Computed values

In₂NiMg₂ [#72] by DFT (r2SCAN) => interband ε2 at 0.5 eV 114, interband ε2 at 0.75 eV 64, interband ε2 at 1 eV 39, interband ε2 at 1.25 eV 26, interband ε2 at 1.5 eV 19, interband ε2 at 2 eV 17
SrHfAs2 [R-3m] by DFT (r2SCAN) => interband ε2 at 0.5 eV 1.3, interband ε2 at 0.75 eV 0.29, interband ε2 at 1 eV 3.1, interband ε2 at 1.25 eV 17, interband ε2 at 1.5 eV 20, interband ε2 at 2 eV 15
Y₃CaSr₄Te₈ [#166] by r²SCAN+rVV10 => interband ε2 at 0.5 eV 5.9, interband ε2 at 0.75 eV 2.6, interband ε2 at 1 eV 2.3, interband ε2 at 1.25 eV 1.6, interband ε2 at 1.5 eV 1.1, interband ε2 at 2 eV 1.1
SnGa₄In₃Ba₂ [#115] by DFT (r2SCAN) => interband ε2 at 0.5 eV 42, interband ε2 at 0.75 eV 34, interband ε2 at 1 eV 29, interband ε2 at 1.25 eV 27, interband ε2 at 1.5 eV 27, interband ε2 at 2 eV 25
ZrTaN [P4/nmm] by DFT (r2SCAN) => interband ε2 at 0.5 eV 44, interband ε2 at 0.75 eV 28, interband ε2 at 1 eV 25, interband ε2 at 1.25 eV 26, interband ε2 at 1.5 eV 23, interband ε2 at 2 eV 17
InHfCu₂ [#225] by DFT (r2SCAN) => interband ε2 at 0.5 eV 1.9, interband ε2 at 0.75 eV 5.5, interband ε2 at 1 eV 8.6, interband ε2 at 1.25 eV 12, interband ε2 at 1.5 eV 17, interband ε2 at 2 eV 18
ZrNb2Ru3 [Cmmm] by DFT (r2SCAN) => interband ε2 at 3 eV 27, interband ε2 at 5 eV 17
epsilon-diiron nitride by DFT (r2SCAN) => interband ε2 at 0.5 eV 52, interband ε2 at 0.75 eV 38, interband ε2 at 1 eV 34, interband ε2 at 1.25 eV 29, interband ε2 at 1.5 eV 22, interband ε2 at 2 eV 18